First-principles data

Al substituting for Hf paired with an O vacancy at the 180° domain wall on (100) in polar orthorhombic (Pca2₁) Hf0.5Zr0.5O2, with the tetragonal pattern reversed and the polar layers in register, cations ordered in planes that alternate along c, charge +1, defect at (0, 0, 0) and (0.25, -0.25, -0.25) of the non-polar parent's cell, 3-fold O site, one defect per 51 Å² of wall / PBEsol on r2SCAN+rVV10 geometries (remark: not checked against measurements; the defect partly reverses its neighbours; the defect changes its form as the wall passes; uncorrected for its images' field, which can attract the wall) / abs(E_domain 1 − E_domain 2) of the defect 0.526 eV
O_i defect in amorphous In-Ga-Zn oxide, cation ratio In:Ga:Zn = 1:2:1, at a site where it rests at charge 0 as a peroxide ion, with O bonded to Ga at 1.97 Å, Zn at 2.06 Å, and O bonded to In at 2.15 Å, In at 2.16 Å, Fermi level at the conduction band minimum, against ½O2 / HISS (remark: a learned potential made the glass; not checked against measurements, and a related check on crystals missed; a single hole may be bound too weakly; one site in one model) / formation energy in charge state -1 0.15 eV
an isolated pair of neutral Sc and Xe atoms, lowest electronic state found, head-on collision, by centre-of-mass energy / scalar-relativistic PBE0 (remark: not checked against measurements) / distance of closest approach at 1000 eV 0.613 angstrom / distance of closest approach at 3000 eV 0.4246 angstrom
amorphous indium gallium zinc oxide with an atomic ratio of In:Ga:Zn = 1:3:2, In atom (bonded to 4 O and 2 H; to 5 O without the defect; 1.83 Å from the defect) at an O vacancy holding two H (charge 0; as two H on metals; the missing O was bonded to 2 In and 1 Ga; nearest metals In at 1.8 Å, Ga at 1.8 Å, In at 2.3 Å, Ga at 3.1 Å and Ga at 3.2 Å) / r2SCAN (remark: not checked against measurements; a learned potential made the glass; with the core hole its sign may differ) / initial-state ΔBE(In 1s) vs. the In mean in the defect-free film 0.33 eV / initial-state In 1s core-level shift (CLS) from the same atom's binding energy in the pristine structure 0.41 eV
gas-phase HI activation by Rh(CH2CHCH2)(CO) through oxidative addition to yield RhH(CH2CHCH2)I(CO) / collision theory for hard spheres 5 Å across (remark: not checked against measurements; no saddle was found, and the real rate may be far lower; may be far slower at low pressure) / upper limit to log₁₀ k at 100 °C (high-pressure limit, k in cm³ molecule⁻¹ s⁻¹) -9.6 / upper limit to log₁₀ k at 200 °C (high-pressure limit, k in cm³ molecule⁻¹ s⁻¹) -9.5 / upper limit to log₁₀ k at 300 °C (high-pressure limit, k in cm³ molecule⁻¹ s⁻¹) -9.5 / upper limit to log₁₀ k at 400 °C (high-pressure limit, k in cm³ molecule⁻¹ s⁻¹) -9.5
single water molecule incorporated molecularly or as two hydroxyl groups in amorphous InGaZnO4 with a low density of 5.24 g cm⁻³, at a site beside a void where it rests at charge 0 as two hydroxyls, with O bonded to Zn at 1.99 Å, Zn at 2.04 Å, In at 2.25 Å, and O bonded to Zn at 2.02 Å, In at 2.18 Å, Fermi level at the conduction band minimum, against water vapour / DD-PBE0 (remark: a learned potential made the glass; not checked against measurements, and a related check on crystals missed; without dispersion; one site in one model) / formation energy in charge state 0 -0.94 eV
wet-etch step in which aqueous OH⁻ cleaves the SiC or SiCO model cluster Si(OH)3-CH2SiH3 at the Si-C bond, 2 further explicit waters, etchant at 1 mol/L, associative path / ωB97M-V/SMD//B3LYP-D4 (remark: this method missed its lab check) / effective activation Gibbs energy at 25 °C (maximum rise above the lowest preceding minimum, reactants included) 95.8 kJ/mol / base-10 logarithm of the per-bond Eyring rate in s⁻¹ at 25 °C and an etchant concentration of 1 mol L⁻¹ -4.0 / per-bond log_10(k_TST/L mol⁻¹ s⁻¹) at 25 °C in the dilute limit -1.0
tetragonal zirconium(IV) silicate (I4_1/amd), P at the Si position / HSE06 (remark: a charge may not be stable; the host's gap may be too narrow; this method missed its lab check) / (-/2-) thermodynamic transition level above the valence band edge 6.36 eV / (-/2-) thermodynamic transition level below the conduction band edge 0.09 eV